Computed values

[DFT-r2SCAN] ordered Ga0.2Al0.8P0.8As0.2 in I-4, Si incorporated on the P sublattice, 1 in 16: ΔE_sub = 2.82 eV
[DFT (LDA)] ordered AuIn0.5Al1.5 in P-4m2, Mg incorporated on the In sublattice, 1 in 4 (remark: doubtful: it includes the strain energy of another functional's geometry): ΔE_sub = -0.49 eV
[PET-OMAD-S (machine-learned potential)] BaAu2Sn in R-3m, Cu substituting for Au, 1 in 16: ΔE_sub = 0.60 eV
[r²SCAN+SOC] A15 Mo3Ir, Ga incorporated on the Ir sublattice, 1 in 8 (remark: doubtful: it includes the strain energy of another functional's geometry): ΔE_sub = -0.26 eV
[DFT-r2SCAN] ordered PbS0.25Se0.5Te0.25 in R3m, Na incorporated on the Pb sublattice (next to 3 Se and 3 Te), 1 in 16: ΔE_sub = -0.50 eV
[DFT-HSE06] V6MnIn in Pm-3, Cu substituting for Mn, 1 in 4: ΔE_sub = -1.54 eV
[r²SCAN+D3(BJ)-ATM] ZnGa4GeN6 in Cm, Sn incorporated on the Ga sublattice (site 1 of 2), 1 in 12: ΔE_sub = 3.15 eV
[SevenNet-0 (machine-learned potential)] Mg6ZnIn2 in P-62m, Cd incorporated on the Mg sublattice (12-fold site), 1 in 18: ΔE_sub = 0.05 eV